DFT (PBE) predicts that TiAg (Pm-3m) (constrained to the LuAg lattice) has a mean distance to the nearest neighbour of 3.085 Å and a mean distance from the Ti site to its 8 nearest neighbours of 3.085 Å.

DFT (PBEsol) predicts that TiWTaC₃ (P3m1) (-1.5% biaxial (0001) strain at constant perpendicular cell length) has a mean distance to the nearest neighbour of 2.151 Å, a shortest distance from Ta to its first shell of neighbours of 2.175 Å and a longest distance from Ta to its first shell of neighbours of 2.189 Å.

r2SCAN meta-GGA predicts that Hf2ZrTi2N5 (Imm2) (+1.6% biaxial strain in the (100) plane, other dimensions held) has a mean distance to the nearest neighbour of 2.217 Å, a shortest distance from Ti to its first shell of neighbours of 2.202 Å and a longest distance from Ti to its first shell of neighbours of 2.256 Å.

DFT (PBE) gives CoNi₂TeO₆ (R3) (+3% biaxial (0001) strain at constant perpendicular cell length) a mean distance to the nearest neighbour of 2.046 Å, a shortest distance from Te to its first shell of neighbours of 2.036 Å and a longest distance from Te to its first shell of neighbours of 2.047 Å.

DFT (PBEsol) predicts that RuNbO₄ (Cmmm) ([010] axis strained by +2.4%, remaining dimensions unchanged) has a mean distance to the nearest neighbour of 2.005 Å, a shortest distance from Ru to its first shell of neighbours of 1.989 Å and a longest distance from Ru to its first shell of neighbours of 2.060 Å.

DFT (PBE) gives MgZnTi₂O₆ (R3) (+1% biaxial (0001) strain at constant perpendicular cell length) a mean distance to the nearest neighbour of 1.927 Å, a shortest distance from Zn to its first shell of neighbours of 2.059 Å and a longest distance from Zn to its first shell of neighbours of 2.289 Å.

DFT (PBE) predicts that Bi₂VSbO₈ (I-4) (constrained to the Bi₂VAsO₈ lattice) has a mean distance to the nearest neighbour of 1.915 Å and a mean distance from the Sb site to its 4 nearest neighbours of 1.902 Å.

DFT (PBEsol) predicts that In₂GeSiO₇ (Cm) ([001]–[010] shear strain: +2.25%) has a mean distance to the nearest neighbour of 1.762 Å, a shortest distance from O to its first shell of neighbours of 1.612 Å and a longest distance from O to its first shell of neighbours of 1.764 Å.

DFT (PBEsol) predicts that Co₂NiCu (Pmm2) (-3.6% biaxial (001) strain at constant perpendicular cell length) has a mean distance to the nearest neighbour of 2.372 Å, a shortest distance from Ni to its first shell of neighbours of 2.372 Å and a longest distance from Ni to its first shell of neighbours of 2.440 Å.

DFT (PBEsol) gives SrAl4 (I4/mmm) (on the lattice of SrGa4) a mean distance to the nearest neighbour of 2.708 Å and a mean distance from the Al site to its first shell of neighbours of 2.599 Å.

DFT (PBE) gives Nb2CoAlS2 (Pm) (-1.5% uniaxial strain along [100], other dimensions held) a mean distance to the nearest neighbour of 2.341 Å, a shortest distance from Nb to its first shell of neighbours of 2.451 Å and a longest distance from Nb to its first shell of neighbours of 2.779 Å.

DFT (PBEsol) gives Li3AlH6 (R-3) (+3% uniaxial strain along [0001], other dimensions held) a mean distance to the nearest neighbour of 1.800 Å, a shortest distance from H to its first shell of neighbours of 1.749 Å and a longest distance from H to its first shell of neighbours of 2.077 Å.

r2SCAN meta-GGA gives a sheet of ordered MoS₁.₅Te₀.₅ (under an in-plane biaxial strain of -1.5%) a mean distance to the nearest neighbour of 2.442 Å, a height between the outermost atoms of 4.035 Å, a shortest distance from Mo to its first shell of neighbours of 2.384 Å and a longest distance from Mo to its first shell of neighbours of 2.713 Å.

DFT (PBEsol) predicts that WMoN (Imma) (+4.5% shear strain between [100] and [001]) has a mean distance to the nearest neighbour of 2.102 Å, a shortest distance from W to its first shell of neighbours of 2.098 Å and a longest distance from W to its first shell of neighbours of 2.115 Å.

DFT (PBEsol) predicts that Ca₂CuGe (Amm2) (constrained to the Ca₂AgGe lattice) has a mean distance to the nearest neighbour of 2.818 Å and a mean distance from the Cu site to its 9 nearest neighbours of 3.022 Å.

DFT-LDA gives a sheet of ZrNBr (under an in-plane biaxial strain of +1%) a mean distance to the nearest neighbour of 2.331 Å, a height between the outermost atoms of 5.827 Å, a shortest distance from Br to its first shell of neighbours of 2.732 Å and a longest distance from Br to its first shell of neighbours of 2.732 Å.

r2SCAN meta-GGA gives wolframite-type ScTaO4 (P2/c) (+3% uniaxial strain along [001], other dimensions held) a mean distance to the nearest neighbour of 1.974 Å, a shortest distance from O to its first shell of neighbours of 1.906 Å and a longest distance from O to its first shell of neighbours of 2.179 Å.

DFT (PBEsol) gives TiBiFe₂O₆ (R3) ([0001] axis strained by -2.25%, remaining dimensions unchanged) (remark: not the ground state) a mean distance to the nearest neighbour of 1.975 Å, a shortest distance from Fe to its first shell of neighbours of 1.942 Å and a longest distance from Fe to its first shell of neighbours of 2.146 Å.

DFT (PBEsol) gives ordered NiSi₀.₂₅Ge₀.₇₅ (Pm) (-2.25% biaxial (010) strain at constant perpendicular cell length) a mean distance to the nearest neighbour of 2.283 Å, a shortest distance from Si to its first shell of neighbours of 2.238 Å and a longest distance from Si to its first shell of neighbours of 2.395 Å.

DFT (PBE) predicts that CaSiO₃ (Pm-3m) (constrained to the PbSiO₃ lattice) has a mean distance to the nearest neighbour of 2.029 Å and a mean distance from the Ca site to its 12 nearest neighbours of 2.650 Å.

DFT (PBE) gives MgAg₄Sn (F-43m) (constrained to the MgCu₄Sn lattice) a mean distance to the nearest neighbour of 2.647 Å and a mean distance from the Ag site to its 6 nearest neighbours of 2.506 Å.

DFT (PBE) predicts that Ni₃Cu₃Al₂ (R-3m) (constrained to the Ni₃Cu₃Sn₂ lattice) has a mean distance to the nearest neighbour of 2.589 Å and a mean distance from the Al site to its 14 nearest neighbours of 2.787 Å.

DFT (PBEsol) gives CaCdZn2O4 (Amm2) (+3% biaxial strain in the (010) plane, other dimensions held) a mean distance to the nearest neighbour of 2.064 Å, a shortest distance from Zn to its first shell of neighbours of 2.002 Å and a longest distance from Zn to its first shell of neighbours of 2.050 Å.

r2SCAN meta-GGA gives In₅GaN₆ (P3m1) ([11-20] axis strained by -3%, remaining dimensions unchanged) a mean distance to the nearest neighbour of 2.084 Å, a shortest distance from In to its first shell of neighbours of 2.119 Å and a longest distance from In to its first shell of neighbours of 2.169 Å.

DFT (PBE) gives Pb5Zr3Ti2O15 (R3m) (+2.4% biaxial strain in the (0001) plane, other dimensions held) a mean distance to the nearest neighbour of 2.077 Å, a shortest distance from O to its first shell of neighbours of 1.878 Å and a longest distance from O to its first shell of neighbours of 2.436 Å.

DFT (PBE) predicts that SrAgBi (P6₃/mmc) ([11-20]–[0001] shear strain: +1.12%) has a mean distance to the nearest neighbour of 3.098 Å, a shortest distance from Ag to its first shell of neighbours of 2.856 Å and a longest distance from Ag to its first shell of neighbours of 2.856 Å.

DFT (PBE) gives HfTi₂C₃ (C2/m) ([100] axis strained by +2%, remaining dimensions unchanged) a mean distance to the nearest neighbour of 2.200 Å, a shortest distance from Ti to its first shell of neighbours of 2.157 Å and a longest distance from Ti to its first shell of neighbours of 2.252 Å.

DFT (PBEsol) gives NaYF4 (R-3m) (on the lattice of NaScF4) a mean distance to the nearest neighbour of 2.194 Å and a mean distance from the Y site to its 8 nearest neighbours of 2.203 Å.

r2SCAN meta-GGA gives Ge3Si5 (Amm2) (+4.5% biaxial strain in the (001) plane, other dimensions held) a mean distance to the nearest neighbour of 2.447 Å, a shortest distance from Ge to its first shell of neighbours of 2.458 Å and a longest distance from Ge to its first shell of neighbours of 2.480 Å.

DFT (PBEsol) gives PbSi₂ (P3m1) (constrained to the SnSi₂ lattice) a mean distance to the nearest neighbour of 2.437 Å and a mean distance from the Pb site to its 4 nearest neighbours of 2.715 Å.

DFT (PBEsol) gives ordered Sc₀.₅Ga₀.₅N (P3m1) ([11-20]–[0001] shear strain: +1.8%) a mean distance to the nearest neighbour of 1.993 Å, a shortest distance from N to its first shell of neighbours of 1.945 Å and a longest distance from N to its first shell of neighbours of 2.123 Å.

PBE+D3(BJ) predicts that LaSbN₂Cl₂ (Pmm2) (constrained to the LaSbN₂Br₂ lattice) has a mean distance to the nearest neighbour of 2.383 Å and a mean distance from the Cl site to its 2 nearest neighbours of 2.750 Å.